## the aqueous cleavage of the Si-Si bond of Si(OSiH3)3-SiH3 (a cluster model of silicon under its native oxide) by F⁻, 3 further explicit waters, etchant at 1 mol/L, associative path
ωB97M-V/SMD//B3LYP-D4 results
remark: this method missed its lab check
Δ‡G at 25 °C (greatest increase from the reactants or any preceding local minimum): 64.8 kJ/mol
log10 of the pseudo-first-order Eyring rate constant per bond in s⁻¹ at 25 °C and 1 mol/L etchant: 1.4
common logarithm of the per-bond second-order rate constant k2 in L mol⁻¹ s⁻¹ (Eyring theory, 25 °C, infinite dilution): 1.4

## ordinary oxygen site in the vicinity of the interface of amorphous Al2O3 on amorphous In3GaZn2O8, 3.9 Å into the amorphous In3GaZn2O8 from interface 1, total charge +1, reaction: O-H → H on another O, sought towards the channel's middle
HISS + transition-state theory with a kT/h prefactor results
remark: one path at one site in one model; may include a change elsewhere in the stack; more than one step, with one saddle converged; not checked against measurements
log10 of the forward rate constant (s⁻¹) from the ZPE-corrected barrier at 125 °C: 5.8
log10 of the forward rate constant (s⁻¹) from the ZPE-corrected barrier at 400 °C: 8.9

## hydroxylated α-Al2O3(0001) surface with 15.3 bridging OH groups per nm², C atom (bonded to H, O and 2 C; one of 4 alike) of intact adsorbed Hf(OiPr)4, at a coverage of 0.73/nm²
PBEsol ΔSCF on r2SCAN+rVV10 geometries results
remark: its lab check passed, but had no case like this
C 1s XPS peak position on a binding-energy scale zeroed at the adsorbate-free surface's vacuum level and calibrated with one measured line: 290.87 eV

## a-InGaZnO4 at a low density of 4.75 g/cm³, O atom (bonded to 1 In, 1 Ga and 2 Zn at 1.91 to 2.34 Å), non-defective cell, melt-quench realization 6
r2SCAN results
remark: such values missed their lab check; a learned potential made the glass
nuclear quadrupole coupling constant C_Q of ¹⁷O: -2.23 MHz
EFG asymmetry parameter η: 0.74

## vapor-phase conversion of TiI4 to Ti(N(CH3)2)I3 by protonolysis with HN(CH3)2 (byproduct HI)
PBE0-D3(BJ)//ωB97X-D3(BJ) results
remark: the same calculation in ωB97M-V missed its lab check on transition metals' reaction enthalpies
ΔHr(T = 298 K): 23.4 kJ/mol

## a-InGaZnO (In:Ga:Zn = 1:1:2), Zn atom (bonded to 4 O; 3.53 Å from the defect) at an O vacancy holding one H (charge -1; as H on metal; the missing O was bonded to 2 In and 2 Zn; nearest metals Zn at 1.6 Å, In at 1.9 Å, Zn at 2.3 Å, In at 2.8 Å and Zn at 3.5 Å)
HSE06 on r2SCAN geometries results
remark: such values missed their lab check; a learned potential made the glass; metals trap two of the electrons, and in HSE06 such forms are almost never as stable as charge +1
zinc-67 quadrupolar coupling C_Q: 27.5 MHz

## reaction Ru(C2H5)Cp(CO)* → Ru(C2H5)(Cp)* + CO* on Ru(10-11)
harmonic transition-state theory on r2SCAN+rVV10//rev-vdW-DF2 results
remark: the same calculation in rev-vdW-DF2 missed its lab check on barriers; a bond is so stretched that an adsorbate may be little more than its pieces; the barrier may be far too high, as the path may not begin at the reactant's lowest pose; the path may not begin at the reactant's pose
log10 kf(200 °C) in s⁻¹: 2.4
log10 kf(300 °C) in s⁻¹: 4.2
log10 kf(400 °C) in s⁻¹: 5.4

## first transition state in the aqueous cleavage of the Si-Si bond of Si(SiH3)2F-SiH3 (a cluster model of silicon) by water, 3 further explicit waters, in pure water, associative path; at this point: Si-O forms and 2 H transfers
B3LYP-D4/C-PCM results
d(Si–Si) for the bond to the leaving group: 2.351 Å
imaginary frequency magnitude: 375 cm^-1
length of the forming Si–O bond: 1.881 Å
angle between the incoming and leaving groups at the reaction center: 92 degrees

## wurtzite AlN, N_i–S_N pair, in the q = 0 charge state
r2SCAN results
remark: such values missed their lab check
initial-state N 1s core-level binding energy shift relative to the pristine crystal for an atom 1.7 Å from the defect center: -0.13 eV
initial-state N 1s core-level binding energy shift relative to the pristine crystal for an atom 2.6 Å from the defect center: 0.05 eV
N 1s ΔBE (initial state, defective minus perfect crystal, 2-atom average at 2.9 Å from the defect center): -0.08 eV
N 1s ΔBE (initial state, defective minus perfect crystal, 2-atom average at 3.0 Å from the defect center): -0.12 eV
N 1s ΔBE (initial state, defective minus perfect crystal, 2-atom average at 3.2 Å from the defect center): 0.17 eV
initial-state N 1s core-level binding energy shift relative to the pristine crystal for an atom 3.3 Å from the defect center: 0.09 eV

## AlH2⁺ + SH⁻ channel in the electron-impact ion-pair dissociation of gas-phase AlH2(SH)
PBE0-D3(BJ)//ωB97X-D3(BJ) results
remark: not checked against measurements
thermodynamic threshold energy at 0 K: 9.03 eV

## CoMo3B3 (Cmcm), r2SCAN-optimized geometry with lattice parameters a < b < c
PBEsol results
average Fermi velocity: 3.00 ×10⁵ m/s

## gas-phase dissociative ionization e⁻ + GeCl2(NMe2)2 → GeCl(NMe2)2 + Cl⁺ + 2 e⁻
B2GP-PLYP-D3(BJ)//ωB97X-D3(BJ) results
remark: not checked against measurements
thermodynamic threshold energy at 0 K: 16.94 eV

## GaSb (F-43m), 1/2[1-10](111) slip, shuffle plane, n-type with a carrier density of 10×10²⁰ cm⁻³
r2SCAN results
remark: not checked against measurements
γus (normal relaxation only): 774 mJ/m²
u_max/u_slip on the γ-line, with relaxation only perpendicular to the slip plane: 0.5
theoretical shear strength from the maximum slope of the γ-surface slip path, with relaxation only perpendicular to the slip plane: 5.70 GPa

## Si(100)-(2×1) with every dimer capped by one OH and one H, the OH groups aligned on one side of the row, O atom (in a molecule with no bond to the surface; bonded to C; accepting an H bond from O) of intact adsorbed HCOOH, at a coverage of 0.85/nm²
HSE06 ΔSCF on r2SCAN+rVV10 geometries results
remark: not checked against measurements; at best metastable, as a reacted form is lower; less sure, as electrons probably drifted into a level that the hole pulls down
chemical shift ΔEb of the oxygen 1s binding energy relative to oxygen bonded to carbon in HCOOH vapour: -1.93 eV

## W (Im-3m), B_i migration
PBEsol on rescaled r2SCAN geometries results
remark: the same calculation in r2SCAN missed its lab check on diffusivities
classical energy barrier to three-dimensional migration (no ZPE): 1.64 eV
3D diffusion barrier with r2SCAN zero-point correction: 1.60 eV

## Ir (Fm-3m), vacancy-trapped boron, equilibrium vacancies, 1 bar B2H6 + 1 bar H2, compound formation excluded
r2SCAN+rVV10 on rescaled r2SCAN geometries results
remark: not checked against measurements; beyond the dilute limit, so only a formal value
log10 of the boron solubility (atoms per host atom) at 800 °C: -0.5

## non-crystalline Ga2O3, O atom (bonded to 3 Ga; 3.62 Å from the defect) at interstitial H (charge -1; as a hydroxyl; nearest metals Ga at 2.4 Å, Ga at 2.5 Å, Ga at 2.5 Å, Ga at 2.6 Å and Ga at 2.9 Å)
r2SCAN results
remark: not checked against measurements; a learned potential made the glass; metals trap two of the electrons, and in HSE06 such forms are almost never as stable as charge +1; without the cell's charged background, about 0.2 eV higher per unit of positive charge; with the core hole its sign may differ
O 1s BE shift (initial state only) vs. mean O BE of the defect-free film: 0.53 eV
O 1s binding energy shift in the initial-state approximation, relative to the same atom without the defect: 0.26 eV

## MoOCl4 adsorbed on amorphous SiO2 with 4.1 Si-CH3 per nm², coverage 0.69 per nm², intact
RPA@PBEsol//r2SCAN+rVV10 results
remark: not checked against measurements; one small patch, and a learned potential made the glass
adsorption energy (negative if bound): -0.43 eV

## amorphous In-Ga-Zn oxide (In:Ga:Zn = 4:2:3), O atom (bonded to 3 In and 1 Zn; 2.88 Å from the defect) at an O vacancy holding one H (charge +1; as H on metal; the missing O was bonded to 2 In and 2 Ga; nearest metals Ga at 1.8 Å, Ga at 2.1 Å, In at 2.5 Å, In at 2.5 Å and Zn at 3.2 Å)
r2SCAN results
remark: such values missed their lab check; a learned potential made the glass
nuclear quadrupole coupling constant C_Q of ¹⁷O: -2.06 MHz
EFG asymmetry parameter η: 0.35

## gas-phase reaction GaI3 + H2S → GaI2(SH) + HI
ωB97M-V//PBE0-D3(BJ) in PySCF results
remark: not checked against measurements
298 K reaction enthalpy: 35.1 kJ/mol

## chd adsorbed on Cu(111), chd: 1,3-cyclohexadiene
r2SCAN+rVV10//rev-vdW-DF2 results
remark: the same calculation in rev-vdW-DF2 missed its lab check
adsorption energy E_ads (negative = bound): -1.00 eV
reaction energy of formation from gaseous CH4 and gaseous H2: 6.40 eV

## reaction of aqueous HCl with Ga(OH)2(H2O)-OIn(OH)2(H2O) (a model cluster for oxides of In, Ga, Zn or Sn, including IGZO and ITO) that breaks the Ga-O bond, with 3 extra waters treated explicitly, 1 mol L⁻¹ preassembled etchant, metal first coordinates the incoming group
PBE0-D3(BJ)/SMD//B3LYP-D4 results
remark: this method missed its lab check; the vibrations don't confirm a saddle; includes the metal's uptake of water; the metal may hold too few waters; forms with a further bridge, which can be much lower, were left out
relative Gibbs energy of TS1 (Ga-Cl formation, 25 °C, separated reactants taken as zero): -54.4 kJ/mol

## supported Ag_2 cluster on bare TiN(111), Ti-terminated, most stable flat-lying geometry
PBEsol results
remark: the program warned about an electronic state; the slab's magnetism may be an artefact
shortest intracluster Ag–Ag distance: 3.00 Å
shortest bond length to surface Ti: 2.64 Å
sum of the Bader charges of the cluster atoms: -1.20 e
ms of the cluster (Hirshfeld, net): 0.2 μ_B
adhesion energy relative to the free cluster frozen in its supported geometry (positive = bound): 5.17 eV

## SiICH2CHCH2* → CH2CHCH2* + SiI* reaction on nickel-terminated δ-Ni2Si(100) (axes b < a < c)
rev-vdW-DF2 results
remark: not checked against measurements; a bond is so stretched that an adsorbate may be little more than its pieces
ΔE of reaction with adsorbates at infinite separation: 0.10 eV